Crystal  System  Theory  Remark  Result
a free-standing (100) film of 6 cation layers cut from non-polar orthorhombic (Pbcn) Hf0.5Zr0.5O2  indexed on a 4.9 × 5.7 × 5.2 Å cell, Hf and Zr in alternate planes, with 1 × (O replaced by NH) on each face per 30 Å² cell  PBEsol on r²SCAN+rVV10 geometries  not checked against measurements; it may have no barrier to the lower form; sensitive to the arrangement of H; only metastable  magnitude of the vacuum-level offset between the two faces 0.00 eV
slab model of the orthorhombic Pbcn HfO2 (010) surface (free-standing, 6 cation layers)  indexed on a 4.9 × 5.7 × 5.2 Å cell, with 1 H2O taken up on each face per 25 Å² cell  r²SCAN+rVV10  not checked against measurements; it may have no barrier to the lower form; sensitive to the arrangement of H; only metastable  magnitude of the vacuum-level offset between the two faces 0.00 eV; ionization energy shift with respect to the bare film (referenced to the bulk band edge, average of both faces) -0.57 eV
unsupported 5-cation-layer (010) slab cleaved from ferroelectric o-ZrO2 (Pca21)  polar axis c, bare  LDA on r²SCAN+rVV10 geometries  not checked against measurements; it may have no barrier to the lower form; only metastable  magnitude of the vacuum-level offset between the two faces 0.13 eV